First-principles data

Task: estimate the ωB97M-V//r²SCAN+rVV10 result for the reaction Hf(hfac)* + 3 Cl* → Hf vacancy + HfCl3(hfac)(g) at a top Hf atom (originally bonded to 4 O and 3 Cl) on chlorinated monoclinic HfO$_2$($\bar{1}$11) surface at a Cl coverage of 9.2 nm⁻² (1.31 nm^2 surface supercell) (remark: not checked against measurements; includes the strain of a crowded layer; may include a rearrangement of the surface).
Answer: energy cost of releasing the etch product from the surface into the gas phase 2.34 eV